Simulation summary

PtPd2Te6(10-10) surface (R-3, rhombohedral), 8.1-Å-thick slab by DFT-LDA → N(E) within ~0.2 eV of EF 0.563 states/eV per atom
Pd5HgSe (P4/mmm, tetragonal), neutral palladium vacancy (12-fold site), 28-atom supercell, elemental reference states by SevenNet-0 (machine-learned potential) → formation energy E_f 0.6 eV
ordered Ge0.4Si0.6(110) surface (C2/c, monoclinic), H-passivated thin film, t = 4.7 Å by r2SCAN meta-GGA → ionization potential (IP) 5.5 eV
MgNb2Ir2(100) surface (P4/mbm, tetragonal), 7.6-Å-thick slab by DFT (PBEsol) → N(E) within ~0.2 eV of EF 1.134 states/eV per atom
GeSi8C (R3m, rhombohedral), gallium replacing silicon (site 1 of 8), site fraction 1/32 by DFT (PBEsol) → N(E) within ~0.4 eV of EF 0.114 states/eV per atom
RuRh3Co2 (P3m1), (11-20) surface, 6.6 Å film by r2SCAN meta-GGA → N(E) within ~0.2 eV of EF 1.184 states/eV per atom, spin polarization around the Fermi energy -9.53 %, maximum atom-resolved spin moment 2.207 μB
Cs2KVCl6 (Fm-3m, cubic), hafnium replacing vanadium, site fraction 1/4 by vdW-DF-C09 → spin polarization around the Fermi energy 99.99 %, total spin magnetic moment of the cell 7 μB, maximum atom-resolved spin moment 2.231 μB
Mg3Cd3S4Te2 (Cm, monoclinic), neutral tellurium vacancy (next to 3 Cd and 1 Mg), calculated in a cell of 36 atoms by HSE06 hybrid DFT → calculated width of the largest electronic gap close to EF 1.899 eV, calculated gap between the highest occupied and lowest unoccupied levels 1.899 eV
TiCr2MnO8 (Cm, monoclinic) by r²SCAN+rVV10 → formation energy per atom -2.4 eV per atom
Hf5CN4(110) surface (C2/m, monoclinic), 9.1-Å-thick slab by r²SCAN+SOC → N(E) within ~0.2 eV of EF 0.319 states/eV per atom
ordered GaP0.5Sb0.5 (P1, triclinic), neutral hydrogen in an interstitial position, 32-atom supercell, elemental reference states by PET-OMat-S (machine-learned potential) → formation energy E_f 1.0 eV
Ga3Al4BN8 (Cm, monoclinic), lead replacing gallium (site 2 of 2), site fraction 1/12 by SevenNet-l3i5 (machine-learned potential) → substitutional energy 4.4 eV
NbCoTe2 (P3m1, trigonal), 2D form, 2-layer stack by rVV10 → cleavage energy 0.5 J/m²
Ti3C2O (C2/m), Mo substituting for Ti (site 1 of 2), 1 in 18 by r²SCAN+SOC (remark: doubtful: it includes the strain energy of another functional's geometry) → substitutional energy 2.2 eV
CoPd2Ni5 (C2/m, monoclinic) by EAM (force field) → volume 12 Å3/atom
TaRh2Al, thin (110)-oriented layer, roughly 10 Å in thickness, outermost Al sites occupied by Sn by optB88-vdW → N(E) within ~0.2 eV of EF 0.575 states/eV per atom